Simulation summary

Formula, Symmetry, System, Functional, Remark, Result, measured
hexagonal NaNbS2, "P63/mmc, #194", "biaxial ε∥ = -2.4%, (10-10) plane", DFT-PBE, -, "calculated direct gap Eg,dir 1.398 eV", -
trigonal In2AlN3, "P3m1, #156", -, PET-MAD-S 1.6 (machine-learned potential), -, mean atomic volume 13.8 A^3/atom, -
ZrPbSi2O8, Imm2, at 5 GPa, revPBE, -, harmonic average of the effective mass of holes over crystal directions 1.728 m_0, -
cubic CsAu, "Pm-3m, #221", "-2.25% uniaxial deformation along [111], cell otherwise fixed", DFT-HSE06, -, calculated E_gap 0.90 eV, "unstrained CsAu (Pm-3m): optical gap = 2.5 eV (strong excitonic absorption threshold, weaker absorption at lower energies, optical absorption)"
ScInAlN3, I4mm, "+1.5% biaxial strain in the (001) plane, other dimensions held", mBJ, -, "calculated direct gap Eg,dir 1.960 eV", -
hexagonal SnO2, "P6222, #180", -, DFT-PBE, doubtful, harmonic average of the effective mass of holes over crystal directions 4.118 m_0, -
orthorhombic Ta2NbBiO10, "Amm2, #38", -, DFT-PBE, -, CBM effective mass 1.09 m_0, -
LuTiAl2O6, P4/mmm, -, DFT-PBE, -, net magnetic moment μ 0.10 μB per atom, -
trigonal Ni2Al, "P-3m1, #164", -, AM05, -, calculated E_gap 0.00 eV, -
BiInSeTe2, -, isolated sheet, HSE03, doubtful, E_vac − E_CBM 4.73 eV, -
monoclinic Co2GeSi, "P21, #4", +3% axial strain in the [100] direction, DFT-PBE, -, unit cell dimension a 4.672 Å; b-axis length 4.497 Å; unit-cell edge length c 4.511 Å; volumetric mass density 7.660 g/cc; average nearest-neighbor distance ⟨dNN⟩ 2.340 Å; minimum distance from Co to its nearest neighbors 2.318 Å, -
cubic Ga4PSb3, "P-43m, #215", -, revPBE+D3(BJ), doubtful, electronic DOS in a window of about ±0.2 eV centered on the Fermi energy 0.014 states/eV per atom, -